First-principles data

formula	case	theory	remark	result
Ta₂O₅ (amorphous)	reaction Ta-O + H2O → Ta-OH + H-O of one molecule with one Ta-O bond, at one Ta–O–Ta linkage of 143°, 1.92 Å breaking bond selected for a low-energy final state, target Ta bonded to 6 O, leaving O to 2 Ta	r²SCAN+rVV10	barely checked against measurements; a learned potential made the glass; other bonds change too; probably about 0.2 eV too low, to judge by coupled cluster on molecules; the search is unsure in glasses with a metal; includes the molecule's move from another atom, where it may react more easily; the attacked bond doesn't fully break	activation energy relative to the molecule's lowest-energy state next to the bond 1.23 eV
OH-functionalized (0001) surface of 4H-SiC (one Si–OH bond per top Si atom)	etch step (*C)3Si(OH) + HBr(g) → (*C)2SiBr(OH) + *CH (HBr breaking the Si-C back bond), A_cell = 0.98 nm²	r²SCAN+rVV10	this method missed its lab check on barriers; on the hexagonally stacked one of this polytype's two terraces	reaction barrier measured from the adsorbed initial state 3.71 eV; ETS (relative to separated reactants) 3.39 eV; reverse barrier from an intermediate 0.74 eV; overall Ea (max. rise from any state to a later state) 3.71 eV
Si(100)-(2×1):Cl with one Cl on each dimer atom	etch step H(g) → H (on its neighbour Si), with the surface's Si-Si parted (the first reaction of H• near the Si-Si back bond of (*Si)2(*SiCl)SiCl), 1.18 nm² slab cell	RPBE//r²SCAN+rVV10	r2SCAN+rVV10 missed its lab check on barriers; a lower path may exist; another bond may react more easily; semilocal DFT tends to lower or remove radicals' barriers; the saddle may be that of another motion	reaction barrier with respect to the adsorbed reactant 0.11 eV; ETS relative to the separated reactants 0.19 eV; activation energy of the reverse reaction 0.98 eV; effective barrier, defined as the largest rise from any state to a later state 0.19 eV
amorphous Si3N4	reaction Si-N + NH3 → Si-NH2 + H-N of one molecule with one Si-N bond, at one 1.8 Å bond picked for a low transition state, with the attacked Si bonded to 4 N, and the leaving N to 3 Si at angles of 114° and 115° to the bond	r²SCAN+rVV10	barely checked against measurements; a learned potential made the glass; other bonds change too; probably about 0.2 eV too low, to judge by coupled cluster on molecules; includes the molecule's move from another atom, where it may react more easily; the attacked bond doesn't fully break	activation energy relative to the molecule's lowest-energy state next to the bond 1.65 eV
bare InP(110) surface	reaction Zn(CH3)2(g) → ZnCH3* + CH3* (dissociative adsorption; ZnCH3 goes to the P atom and CH3 to the In atom) at two top atoms that surface each other across a trough (bare In and bare P), in-plane supercell area 1.47 nm²	r²SCAN+rVV10	this method missed its lab check on barriers	activation energy with respect to the adsorbed reactant 0.22 eV; TS energy vs. separated reactants -0.77 eV; activation energy of the reverse reaction 0.14 eV; energetic span of the reaction path (largest rise from any state to a later one) 0.22 eV
(2×2) oxygen-covered Ru(0001) surface (¼ ML in threefold hcp sites)	reaction Ru(EtCp)2 → Ru(EtCp)* + EtCp* (Ru(EtCp)2 = bis(ethylcyclopentadienyl)ruthenium), in-plane cell area 1.01 nm²	RPBE//r²SCAN+rVV10	r2SCAN+rVV10 missed its lab check on barriers; a structure isn't fully relaxed; crowded by its periodic images; the saddle may be that of another motion	energy barrier with respect to the adsorbed state 2.49 eV
2×1-reconstructed clean Si(001) surface at +1.5% biaxial in-plane strain	reaction Sn (second layer) + Si (top layer) → Sn (top layer) + Si (second layer) (direct exchange between the top two layers; the two bonded atoms swap places directly, with no adatom or vacancy to help), in-plane supercell area 2.44 nm²	RPBE//r²SCAN+rVV10	not checked against measurements; a bare dimer is flat rather than buckled in some state; on this stretched face a flat dimer may be lower	energy barrier 1.01 eV; reverse barrier from an intermediate 1.49 eV
Nb(110) with 3.3 F per nm² on its terrace	etch step *NbF3 + *F → NbF4(g) (the Nb is an adatom, and takes F from the terrace), 1.23 nm² cell	rev-vdW-DF2//r²SCAN+rVV10	not checked against measurements; a higher saddle may lie on the way; the initial surface has a lower form	reaction barrier 0.43 eV
otherwise hydrogen-covered silicon (001)-(2×1) surface	reaction B2H6(g) → BH3* + BH3(g) (dissociative adsorption; one BH3 stays on the Si atom) at the two atoms of one dimer (bare Si and bare Sb), in-plane supercell area 2.36 nm²	rev-vdW-DF2//r²SCAN+rVV10	r2SCAN+rVV10 missed its lab check on barriers; no saddle was found; other bonds change too; the surface rearranged as it relaxed	Ea from the start of the path 1.28 eV; overall energy barrier including desorption (largest rise from any state to a later one) 1.28 eV
clean (2×1)-reconstructed Si₀.₅Ge₀.₅(001) under −2.0% epitaxial strain, matched to Si	reaction P (adatom) + Si (top layer) → P (top layer) + Si (adatom) (an adatom's exchange into the top layer), in-plane supercell area 2.36 nm²	rev-vdW-DF2//r²SCAN+rVV10	not checked against measurements; one random arrangement of the alloy	energy barrier 0.86 eV; activation energy of the reverse reaction 0.86 eV; energetic span of the reaction path (largest rise from any state to a later one) 0.86 eV
otherwise clean silicon (001)-(2×1) surface	reaction SiH2Cl* → SiHCl* + H* (decomposition of an adsorbed fragment; the group's H moves to a surface Si atom that is three or more bonds from its site, and its Si atom bonds to a surface Si atom that is two bonds from its site) at the two atoms of one dimer (Ge-SiH2Cl and Ge-Cl), in-plane supercell area 2.36 nm²	RPBE//r²SCAN+rVV10	r2SCAN+rVV10 missed its lab check on barriers; a lower path may exist; other bonds change too	energy barrier 1.65 eV; activation energy of the reverse reaction 2.33 eV
clean Si(001)-2×1, strained by −3.0% in its plane	reaction Ga (second layer) + Si (top layer) → Ga (top layer) + Si (second layer) (direct exchange between the top two layers; the two bonded atoms swap places directly, with no adatom or vacancy to help), 2.22 nm² cell	RPBE//r²SCAN+rVV10	not checked against measurements	Ea (relative to an intermediate) 0.65 eV; activation energy of the reverse reaction 1.37 eV
monolayer MoS2, with one top S in 16 missing	etch step SOCl2(g) → Cl (on 3 Mo) + SOCl (near the surface, with no covalent bond to it) (SOCl2 breaking its S-Cl bond), A_cell = 1.40 nm²	RPBE//r²SCAN+rVV10	not checked against measurements; the path was followed in a higher electronic state	reaction barrier measured from the adsorbed initial state 0.40 eV; ETS (relative to separated reactants) 0.65 eV; reverse barrier height 0.58 eV; overall Ea (max. rise from any state to a later state) 0.65 eV
methylated amorphous SiO2 (a model of SiOCH), with 2.8 Si-CH3 and 1.4 OH per nm²	reaction O-H* + Ru(PhEt)(Et-chd) → O-Ru(Et-chd)(PhEt·H)* (Ru(PhEt)(Et-chd) = (1-ethyl-1,4-cyclohexadiene)(ethylbenzene)ruthenium), 1.45 nm² cell	ωB97M-V//r²SCAN+rVV10	r2SCAN+rVV10 missed its lab check on barriers; a lower path may exist; one patch of a glass that a learned potential made; the slab may have a lower form	energy barrier with respect to the adsorbed state 1.83 eV; apparent activation energy relative to the separated reactants 0.80 eV
bare Ir(111)	reaction TaCl5 → TaCl4* + Cl* (dissociative adsorption), 1.02 nm² cell	RPBE//r²SCAN+rVV10	r2SCAN+rVV10 missed its lab check on barriers	activation energy with respect to the adsorbed reactant 0.21 eV; TS energy vs. separated reactants 0.19 eV; activation energy of the reverse reaction 0.30 eV
bare W(110)	reaction Ru(dmbd)(CO)3 → Ru(dmbd)(CO)2* + CO* (Ru(dmbd)(CO)3 = tricarbonyl(2,3-dimethylbutadiene)ruthenium), 1.13 nm² cell	optB88-vdW//r²SCAN+rVV10	r2SCAN+rVV10 missed its lab check on barriers	energy barrier with respect to the adsorbed state 0.41 eV; apparent activation energy relative to the separated reactants -4.33 eV